Compound, Symmetry, Case, Method, Remark, Result
Y₃Sc₅N₈, Pm, "neutral Sc-site vacancy (site 1 of 5), 32-site supercell", r2SCAN meta-GGA, "doubtful: the moment doesn't fit the electron count, so bands are partly filled on this k-mesh", M_tot per cell 2.812 μB; largest on-site spin moment 0.473 μB
RaO, Fm-3m, "La substituting for Ra, 1 in 16", mBJ, "doubtful: the moment doesn't fit the electron count, so bands are partly filled on this k-mesh", M_tot per cell 0.778 μB; largest on-site spin moment 0.021 μB
HfZr2SnSe8, P-3m1, "Ga substituting for Sn, 1 in 4", rVV10, "doubtful: the moment doesn't fit the electron count, so bands are partly filled on this k-mesh", M_tot per cell 0.778 μB; largest on-site spin moment 0.084 μB
Bi₁₂SnO₂₀, I23, "substitutional P on the O site (3-fold site), 1 of 20 replaced", r2SCAN meta-GGA, -, M_tot per cell 1 μB
β-bismuth tantalate, -, "substitutional P on the O site (site 3 of 8), 1 of 16 replaced", OFR2, -, M_tot per cell 1 μB; largest on-site spin moment 0.360 μB
CsVS2O8, P-3, "neutral V-on-S antisite, 36-atom cell", GGA-PBEsol, -, M_tot per cell 5 μB; largest on-site spin moment 1.202 μB
MnPt7, I4/mmm, "Fe substituting for Mn, 1 in 4", HSE06 hybrid DFT, doubtful, M_tot per cell 9.018 μB
Sr₂Sn₃O₈, C2/m, "substitutional P on the O site (site 2 of 3), 1 of 16 replaced", r2SCAN+rVV10, -, M_tot per cell 1 μB; largest on-site spin moment 0.543 μB
In₃Ga₂Al₂Sb₇, Cm, "neutral In-site vacancy (site 2 of 3), 42-site supercell", GGA-PBEsol, "doubtful: the moment doesn't fit the electron count, so bands are partly filled on this k-mesh", M_tot per cell 0.711 μB; largest on-site spin moment 0.073 μB
TlSe-type InGaTe2, I4/mcm, "Ni substituting for In, 1 in 8", SCAN+rVV10, -, M_tot per cell 1 μB; largest on-site spin moment 1.074 μB
NbMoCoAl₉, P312, "neutral Nb-on-Al antisite defect (site 1 of 4), 36-site supercell", r2SCAN meta-GGA, doubtful, M_tot per cell 6.321 μB
Ba₃Y₄O₉, R3, "substitutional La on the Ba site (site 3 of 3), dopant: La, 11.1%", GGA-PBEsol, -, M_tot per cell 1 μB; largest on-site spin moment 0.059 μB